Simulation summary

At the rev-vdW-DF2//r2SCAN+rVV10 level, the etch step (*O)2SiF2 + HCl(g) → (*O)SiClF2 + *OH (HCl breaking the Si-O back bond; once the site has reacted with 1 HF) on amorphous SiO2 with a surface F coverage of 4.1 nm⁻² (at the Si atom initially bonded to two F (1.56, 1.57 Å) and two O (1.60, 1.60 Å), 1.60 Å bond cleaved, 1.45 nm² surface cell) (remark: not checked against measurements; one patch of a glass that a learned potential made; one site of one small amorphous model; the surface is metastable, as it has a lower form) shows an energy of adsorption before reaction (negative = favourable) of -0.23 eV, a product energy relative to the separated reactants of 0.13 eV and a ΔE_rxn (separated reactants → product, best site found) of -0.14 eV. According to HSE06-D3(BJ)//r2SCAN+rVV10, the etch step CH2F2(g) → CH2F (on 1 Al and 1 O) + F (on 1 Al) (CH2F2 breaking its C-F bond) on clean a-Al2O3 surface (supercell cross-section 1.11 nm²) (remark: not checked against measurements; one patch of a glass that a learned potential made) has an energy of adsorption before reaction (negative = favourable) of -0.68 eV and a product energy relative to the separated reactants of -2.63 eV. At the ωB97M-V//r2SCAN+rVV10 level, the reaction AsH3(g) + CH3* → AsH2* + CH4(g) (exchange with a surface group; the molecule's H atom bonds to the surface group's C atom, and the rest of the molecule stays on the surface) at a surface Ga atom on otherwise clean GaSb(110) (a neighbouring Sb bears H, 1.58 nm² cell) (remark: not checked against measurements) shows a ΔE_ads before reaction (negative if bound) of -0.73 eV, a reaction energy ΔE, separated reactants → separated products of -0.90 eV, an energy of the adsorbed products relative to the separated reactants, before desorption of -1.16 eV and an energy needed to release the adsorbed product into the gas phase of 0.26 eV. At the rev-vdW-DF2//r2SCAN+rVV10 level, the etch step Cl2(g) → Cl (held as an anion, near the surface but with no covalent bond to it) + Cl (on the site's neighbour Ge and the site's own Si), with the surface's Ge-Si (the named bond) parted (the first reaction of Cl2 near the Si-Ge dimer bond of (*Ge)2(*GeCl)SiCl) on (2×1)-reconstructed Si0.5Ge0.5(100) surface with each dimer atom terminated by one chlorine atom (near the site: one Ge that starts bonded to Cl at 2.16, Si at 2.40, Si at 2.41 and Si at 2.46 Å, 1.22 nm² cell) (remark: not checked against measurements; one random arrangement of the alloy) shows an energy of adsorption before reaction (negative = favourable) of -0.21 eV and a product energy relative to the separated reactants of -0.28 eV. According to rev-vdW-DF2//r2SCAN+rVV10, the etch step (*Si)(*SiH)SiI2 + HI(g) → (*Si)SiI3 + *SiH2 (HI breaking the Si-Si chain bond; once the site has reacted with 1 HI) on hydrogen-terminated silicon (110) with one Si-H bond per top-layer atom (supercell cross-section 1.25 nm²) (remark: not checked against measurements) has an energy of adsorption before reaction (negative = favourable) of -0.29 eV. According to HSE06-D3(BJ)//r2SCAN+rVV10, the reaction O-GaEt2* + H2O → O-GaEt(OH)* + C2H6 (co-reactant's ligand exchange; following O-H* + GaEt3 → O-GaEt2* + C2H6; the grafted Ga is bonded to one O and one OH of the surface) on hydroxylated HfO2 (monoclinic) (-111), 2.3 terminal + 2.3 bridging OH/nm^2 (periodic surface cell, 1.31 nm²) (remark: not checked against measurements) has a ΔE_ads before reaction (negative if bound) of -1.33 eV, a reaction energy ΔE, separated reactants → separated products of -1.50 eV, an energy of the adsorbed products relative to the separated reactants, before desorption of -1.89 eV and an energy needed to release the adsorbed product into the gas phase of 0.39 eV. At the RPBE//r2SCAN+rVV10 level, the reaction GeH3SiH3(g) + H* → SiH3* + GeH4(g) (exchange with a surface group; the molecule's Si atom gives one of its own H atoms to the leaving group, and takes the surface's) at a surface Ge atom on (2×1) phase of H-covered Ge(001) (periodic surface cell, 2.56 nm²) (remark: not checked against measurements) shows a ΔE_ads before reaction (negative if bound) of 0.36 eV, a reaction energy ΔE, separated reactants → separated products of -0.12 eV, an energy of the adsorbed products relative to the separated reactants, before desorption of 0.10 eV and an energy needed to release the adsorbed product into the gas phase of -0.22 eV. At the rev-vdW-DF2//r2SCAN+rVV10 level, the reaction SiH2Cl2(g) + H* → SiH2Cl* + HCl(g) (exchange with a surface group; the molecule's Cl atom bonds to the surface group's H atom, and the rest of the molecule stays on the surface) at a surface N adatom on 2×2-reconstructed GaN(0001) surface with N adatoms and H coverage (periodic surface cell, 1.05 nm²) (remark: not checked against measurements) shows a ΔE_ads before reaction (negative if bound) of -0.30 eV, a reaction energy ΔE, separated reactants → separated products of -0.01 eV, an energy of the adsorbed products relative to the separated reactants, before desorption of -0.37 eV and an energy needed to release the adsorbed product into the gas phase of 0.37 eV. At the HSE06-D3(BJ)//r2SCAN+rVV10 level, the ligand transfer F* + Hhfac → hfac* + HF, which hands hfac to a top Li atom (originally bonded to 5 F) on LiF (100) surface (1.18 nm^2 surface supercell) (remark: not checked against measurements) shows an adsorption energy of the reactant in the initial state, negative when bound of -0.77 eV and a reaction energy from the separated reactants to the separated products, in the surface's lowest form found of 0.49 eV. According to r2SCAN+rVV10, the reaction PH2C(CH3)3(g) → PHC(CH3)3* + H* (dissociative adsorption; PHC(CH3)3 goes to the In atom and H to the P atom) at two top atoms that face each other across a trough (bare In and bare P) on pristine InP(110) (slab area 1.47 nm² per cell) (remark: not checked against measurements) has a pre-reaction adsorption energy (negative = energetically favorable) of -1.17 eV and a reaction energy ΔE (separated reactants → product) of -0.61 eV. At the r2SCAN+rVV10 level, the reaction NH3 → NH2* + H* (dissociative adsorption) on bare m-WO3(001) (periodic surface cell, 1.08 nm²) (remark: not checked against measurements) shows a ΔE_ads before reaction (negative if bound) of -1.57 eV, a reaction energy from separated reactants to product of 0.37 eV and a reaction energy ΔE, separated reactants → product, at the most favorable site found of 0.05 eV. According to RPBE//r2SCAN+rVV10, the etch step (*N)2ZrF2 + HCl(g) → (*N)ZrClF2 + *NH (HCl breaking the Zr-N back bond; once the site has reacted with 1 HF; Zr in place of the reacting Si atom; the site also has a dative bond to *NH; the site also has a dative bond to *NH2) on β-Si3N4(0001) (NH2: 6.0 nm⁻², NH: 6.0 nm⁻²) (supercell cross-section 1.50 nm²) (remark: not checked against measurements; a proton is already shared or passed in the adsorbed state) has an energy of adsorption before reaction (negative = favourable) of -0.53 eV. According to r2SCAN+rVV10, the ligand transfer F* + SiCl2(CH3)2 → Cl* + SiFCl(CH3)2, which hands Cl to the added Ga atom (originally bonded to 6 F) on GaF3(01-12) plus one GaF3 unit (2.01 nm^2 surface supercell) (remark: not checked against measurements) has an adsorption energy of the reactant in the initial state, negative when bound of -1.09 eV, a ΔE from separated reactants to adsorbed products, prior to desorption of -0.37 eV and a reaction energy from the separated reactants to the separated products, in the surface's lowest form found of -0.78 eV. At the rev-vdW-DF2//r2SCAN+rVV10 level, the reaction OH* + EtOH → OEt* + H2O (surface group's replacement) on hydroxylated bixbyite In2O3(111) with 3.4 bridging OH/nm² (periodic surface cell, 1.78 nm²) (remark: not checked against measurements) shows a ΔE_ads before reaction (negative if bound) of -1.10 eV, a reaction energy ΔE, separated reactants → separated products of -0.11 eV, an energy of the adsorbed products relative to the separated reactants, before desorption of -0.87 eV and an energy needed to release the adsorbed product into the gas phase of 0.76 eV. According to rev-vdW-DF2//r2SCAN+rVV10, the ligand transfer F* + Sn(acac)2 → acac* + SnF(acac), which hands acac to a top Al atom (originally bonded to 5 F) on amorphous AlF3 (1.39 nm² cell) (remark: not checked against measurements; one site of one small amorphous model) has an adsorption energy of the reactant in the initial state, negative when bound of -2.07 eV, an overall reaction energy, separated reactants to separated products of -0.62 eV, a ΔE from separated reactants to adsorbed products, prior to desorption of -1.24 eV and an energy of the desorbed gaseous product relative to its adsorbed state of 0.62 eV. According to HSE06-D3(BJ)//r2SCAN+rVV10, the reaction O-H* + Hf(NMe2)4 → O-Hf(NMe2)3* + HNMe2 (first ligand exchange) on hydroxylated wz-ZnO ((10-10)) with surface densities of 3.0 terminal OH, 3.0 bridging OH and 3.0 H2O per nm² (periodic surface cell, 1.34 nm²) (remark: not checked against measurements) has a ΔE_ads before reaction (negative if bound) of -1.50 eV, a reaction energy ΔE, separated reactants → separated products of -1.73 eV, an energy change from the separated reactants to the separated products, at the energetically preferred site found of -1.78 eV and an energy of the adsorbed products relative to the separated reactants, before desorption of -1.64 eV.